2H-MoS2, substitutional silicon impurity at the sulfur site (Si(S))
functional: hybrid DFT (HSE06)
shortest Si–Mo bond length, q = 0: 2.39 Å
Δr(Si) from the lattice site, q = 0: 0.02 Å
shortest Si–Mo bond length, q = -1: 2.45 Å
Δr(Si) from the lattice site, q = -1: 0.08 Å